[r2SCAN] In-Ga-Zn oxide (amorphous, 1:3:6 metal atomic ratio), O atom (bonded to 2 Ga and 1 Zn at 1.84 to 1.99 Å), defect-free, quenched sample 8 (remark: such values missed their lab check; a learned potential made the glass): quadrupole coupling C_Q of ¹⁷O = 5.28 MHz, field-gradient asymmetry η = 0.44
[LAK on r²SCAN geometries] In-Ga-Zn oxide (amorphous, 2:1:1 metal atomic ratio), O atom (bonded to 1 In and 3 Zn; to 1 In and 4 Zn without the defect; 3.17 Å from the defect) at an O vacancy holding one H (charge -1; as H on metal; the missing O was bonded to 2 In and 1 Ga; nearest metals In at 2.0 Å, In at 2.1 Å, Ga at 2.1 Å, Zn at 2.7 Å and Zn at 3.2 Å) (remark: such values missed their lab check; a learned potential made the glass; it may ionize in a larger cell; metals trap two of the electrons, and in HSE06 such forms are almost never as stable as charge +1): quadrupole coupling C_Q of ¹⁷O = 1.48 MHz
[LAK on r²SCAN geometries] amorphous In-Zn oxide (In:Zn = 2:1), O atom (bonded to 2 In and 2 Zn; 2.99 Å from the defect) at two interstitial H from a split H2 (charge 0; as one H on metal and a hydroxyl; the metals nearest to either H are Zn at 1.6 Å, Zn at 1.7 Å, In at 2.6 Å, Zn at 2.6 Å and In at 2.6 Å) (remark: such values missed their lab check; a learned potential made the glass): quadrupole coupling C_Q of ¹⁷O = 1.71 MHz
[r2SCAN] a-In-Ga-O (cation ratio In:Ga = 1:2), O atom (bonded to 2 In and 2 Ga at 1.90 to 2.49 Å), defect-free, quenched sample 6 (remark: such values missed their lab check; a learned potential made the glass): quadrupole coupling C_Q of ¹⁷O = -3.45 MHz, field-gradient asymmetry η = 0.81
[HSE06 on r²SCAN geometries] In-Ga-Zn oxide (amorphous, 1:4:1 metal atomic ratio), O atom (bonded to 3 Ga at 1.85 to 1.91 Å), defect-free, quenched sample 8 (remark: such values missed their lab check; a learned potential made the glass): quadrupole coupling C_Q of ¹⁷O = 4.85 MHz
[r2SCAN] a-In-Ga-O (cation ratio In:Ga = 1:5), O atom (bonded to 3 Ga at 1.83 to 2.02 Å), defect-free, quenched sample 4 (remark: such values missed their lab check; a learned potential made the glass): quadrupole coupling C_Q of ¹⁷O = 5.73 MHz, field-gradient asymmetry η = 0.47
[r2SCAN] a-Ga-Zn-O (cation ratio Ga:Zn = 1:1), O atom (bonded to 2 Ga and 1 Zn; 3.20 Å from the defect) at interstitial H (charge -1; as a hydroxyl; nearest metals Zn at 2.3 Å, Zn at 2.4 Å, Ga at 2.6 Å, Zn at 2.9 Å and Ga at 2.9 Å) (remark: such values missed their lab check; a learned potential made the glass; metals trap two of the electrons; includes a lasting rearrangement of the glass): quadrupole coupling C_Q of ¹⁷O = 2.83 MHz, field-gradient asymmetry η = 0.41
[r2SCAN] In-Ga-Zn oxide (amorphous, 3:2:1 metal atomic ratio), O atom (bonded to 1 In and 2 Ga at 1.81 to 2.08 Å), defect-free, quenched sample 5 (remark: such values missed their lab check; a learned potential made the glass): quadrupole coupling C_Q of ¹⁷O = 5.51 MHz, field-gradient asymmetry η = 0.24
[r2SCAN] a-In-Ga-O (cation ratio In:Ga = 2:1), O atom (bonded to 2 In and 2 Ga; 4.00 Å from the defect) at interstitial H (charge -1; as H on metal; nearest metals Ga at 1.5 Å, In at 2.5 Å, Ga at 2.6 Å, Ga at 3.1 Å and In at 3.4 Å) (remark: such values missed their lab check; a learned potential made the glass; usually not the lowest form at this charge; includes a lasting rearrangement of the glass): quadrupole coupling C_Q of ¹⁷O = 3.41 MHz, field-gradient asymmetry η = 0.46
[HSE06 on r²SCAN geometries] In-Ga-Zn oxide (amorphous, 1:2:1 metal atomic ratio), O atom (of a hydroxyl; neighbours Ga at 1.93 Å (which has 5 O), Ga at 1.93 Å (4 O); H at 0.970 Å; 0.97 Å from the defect) at interstitial H (charge +1; as a hydroxyl; nearest metals Ga at 2.5 Å, Ga at 2.5 Å, Zn at 2.9 Å, In at 3.0 Å and In at 4.0 Å) (remark: such values missed their lab check; a learned potential made the glass; includes a lasting rearrangement of the glass): quadrupole coupling C_Q of ¹⁷O = 7.69 MHz, field-gradient asymmetry η = 0.77
[LAK on r²SCAN geometries] a-Ga-Zn-O (cation ratio Ga:Zn = 2:1), O atom (bonded to 3 Ga; 2.48 Å from the defect) at an O vacancy (charge +2; the missing O was bonded to 2 Ga and 1 Zn; nearest metals Ga at 2.3 Å, Zn at 2.3 Å, Ga at 2.4 Å, Ga at 3.1 Å and Ga at 3.4 Å) (remark: such values missed their lab check; a learned potential made the glass): quadrupole coupling C_Q of ¹⁷O = 5.11 MHz
[r2SCAN] In-Ga-Zn oxide (amorphous, 10:1:1 metal atomic ratio), O atom (bonded to 4 In at 2.10 to 2.44 Å), defect-free, quenched sample 7 (remark: such values missed their lab check; a learned potential made the glass): quadrupole coupling C_Q of ¹⁷O = -1.85 MHz, field-gradient asymmetry η = 0.76